Simulation summary

At the r²SCAN+D4 level, AgIn4 (I4/mmm) (remark: doubtful: it includes the strain energy of another functional's geometry) shows a formation energy of 0.0 eV per atom.
At the r2SCAN level, Sc3Sn4Si (P-6, No. 174) shows a formation energy of -0.4 eV per atom.
At the PET-OMat-S+D3(BJ) (machine-learned potential) level, Cs2InBr3Cl2 (Cm, No. 8) shows a formation energy of -1.7 eV per atom.
At the optB88-vdW level, Sr3SeTe2 (Immm, No. 71) (remark: doubtful: it includes the strain energy of another functional's geometry) shows a formation energy of -2.1 eV per atom.
Experimentally, Cu3Si (phase not stated) has a formation enthalpy of -13.6 kJ/mol. At the SevenNet-0 (machine-learned potential) level, Cu3Si (P63/mmc, No. 194) shows a formation energy of -0.1 eV per atom.
According to rVV10, a free-standing 2D crystal of As2S2Se (P21/c, No. 14) (1 layer) has a formation energy of -0.1 eV per atom.
At the r2SCAN level, Hf7Ti5N16 (Pm, No. 6) shows a formation energy of -1.7 eV per atom.
According to r²SCAN+rVV10, CaGe2P2 (R-3m, No. 166) has a formation energy of -0.5 eV per atom.
At the HSE06 level, Ag2CdSiTe4 (I-42m) shows a formation energy of -0.3 eV per atom.
According to mBEEF, a free-standing 2D crystal of NbMoSe4 (C2/m, No. 12) (1 layer) (remark: doubtful: it includes the strain energy of another functional's geometry) has a formation energy of -0.7 eV per atom.
At the PET-OMAD-S (machine-learned potential) level, ScIrBi (F-43m, No. 216) shows a formation energy of -0.6 eV per atom.
At the r2SCAN level, IrBiSb (P21/c, No. 14) shows a formation energy of -0.3 eV per atom.
According to r2SCAN, Ti5Zn2Ga5 (C2/m, No. 12) has a formation energy of -0.4 eV per atom.
According to r²SCAN+rVV10, Ni8N (Fm-3m, No. 225) has a formation energy of 0.1 eV per atom.
At the TM level, half-Heusler LiGaSi (remark: doubtful: it includes the strain energy of another functional's geometry) shows a formation energy of -0.2 eV per atom.
According to HSE06, V4Pd3 (P6/mmm, No. 191) has a formation energy of 0.0 eV per atom.
According to LDA, AgCrTe2 (R-3m) (remark: doubtful: it includes the strain energy of another functional's geometry) has a formation energy of 0.1 eV per atom.
According to PET-OMAD-S (machine-learned potential), SiGe2 (C2221, No. 20) has a formation energy of 0.1 eV per atom.
According to HSE06, Cs2Rb2Ag2PAs (Pm) has a formation energy of -0.4 eV per atom.
According to LDA, SrRu2GeP (I4mm) (remark: doubtful: it includes the strain energy of another functional's geometry) has a formation energy of -0.8 eV per atom.
At the r²SCAN+D3(BJ) level, Sc2Mo2BC2 (P1, No. 1) (remark: doubtful: it includes the strain energy of another functional's geometry) shows a formation energy of -0.5 eV per atom.
At the PBEsol level, MgLa2Co2 (P4/mbm) shows a formation energy of 0.0 eV per atom.
At the optB88-vdW level, CaCuSn (P-62m, No. 189) (remark: doubtful: it includes the strain energy of another functional's geometry) shows a formation energy of -0.4 eV per atom.
According to LDA, YIr4Ga6 (I-42m, No. 121) (remark: doubtful: it includes the strain energy of another functional's geometry) has a formation energy of -0.5 eV per atom.